Computed values

Hf2Zr5N7 (C2/m, No. 12), ordering with C2/m symmetry, 48% of pairs unlike | r²SCAN | density 9.077 g/cm³ | mean distance to the nearest neighbour 2.259 Å | lattice constant a 10.73 Å | lattice constant b 3.225 Å | lattice constant c 9.684 Å | β of the conventional cell 95.66 °